Simulation summary

ordered ZnTe<sub>0.8</sub>Se<sub>0.2</sub> (No. 156), N<sub>i</sub> defect
functional: r²SCAN+rVV10
N binding energy (one added atom): -3.03 eV
effective volume of one added nitrogen atom: 13.9 Å³
net cell magnetic moment change ΔM for one added N atom: 1 μ_B

hexagonal SrAl<sub>2</sub>O<sub>4</sub> (No. 173), N<sub>i</sub> defect
functional: r²SCAN
remark: with one O atom pushed out of its site
N binding energy (one added atom): -4.03 eV
effective volume of one added nitrogen atom: 4.3 Å³